Computed values

orthorhombic Hf4Ta2O13 (Ima2, No. 46) | r2SCAN | density: 10.60 g/cm³ | energy above competing phases: 13 meV/atom | cohesive energy: 7.65 eV/atom
Sr2CuPtO5 (Cmmm) | r2SCAN | density: 7.26 g/cm³ | energy above competing phases: 97 meV/atom | cohesive energy: 4.79 eV/atom | states at Fermi level: 0.28 per eV per atom
cubic TaRhSb (F-43m, No. 216) | r2SCAN | density: 11.43 g/cm³ | cohesive energy: 5.60 eV/atom | states at Fermi level: 0.86 per eV per atom
tetragonal NiCu3Sb2 (P-4m2, No. 115) | r2SCAN | density: 8.67 g/cm³ | energy above competing phases: 64 meV/atom | cohesive energy: 3.60 eV/atom | states at Fermi level: 0.38 per eV per atom
monoclinic HfNF (Cc, No. 9) | r2SCAN | density: 8.25 g/cm³ | cohesive energy: 6.67 eV/atom
orthorhombic Ba3AlAs3 (Cmce, No. 64) | r²SCAN+rVV10 | density: 4.86 g/cm³ | energy above competing phases: -43 meV/atom | cohesive energy: 4.09 eV/atom [lab value: density 4.87 g/cm³ (orthorhombic, 200 K, from X-ray cell)]
trigonal ordered In0.5Ga0.5TeI (P3m1, No. 156) | r²SCAN+rVV10 | density: 5.18 g/cm³ | energy above competing phases: 31 meV/atom | cohesive energy: 2.74 eV/atom
Mg2ZrBr6 (P3m1) | r²SCAN+rVV10 | density: 4.44 g/cm³ | energy above competing phases: 24 meV/atom | cohesive energy: 3.66 eV/atom
Rb2LaClF4 (P4/mmm) | r2SCAN | density: 4.07 g/cm³
KCoMn2S4 (P2/c) | r2SCAN | density: 2.73 g/cm³ | energy above competing phases: 81 meV/atom | cohesive energy: 3.93 eV/atom | states at Fermi level: 0.24 per eV per atom
PdRu(SO4)3 (P-1) | r2SCAN | density: 3.69 g/cm³ | cohesive energy: 4.30 eV/atom
tetragonal TiCuGe (I4/mmm, No. 139) | r²SCAN+rVV10 | density: 7.12 g/cm³ | energy above competing phases: -38 meV/atom | cohesive energy: 4.87 eV/atom | states at Fermi level: 0.31 per eV per atom
monoclinic lithium pyroarsenate (Li4As2O7) (C2/m, No. 12) | PBE | density: 2.75 g/cm³ | cohesive energy: 4.40 eV/atom
KIr2O6 (P-31m) | r2SCAN | density: 6.25 g/cm³ | cohesive energy: 4.56 eV/atom | states at Fermi level: 0.13 per eV per atom
orthorhombic Y2MgGe2 (Immm, No. 71) | r2SCAN | density: 5.14 g/cm³ | cohesive energy: 4.31 eV/atom | states at Fermi level: 0.572 per eV per atom
tetragonal GdPd2Bi (I4/mmm, No. 139) | r2SCAN | density: 11.58 g/cm³ | energy above competing phases: 110 meV/atom | cohesive energy: 4.36 eV/atom | states at Fermi level: 0.26 per eV per atom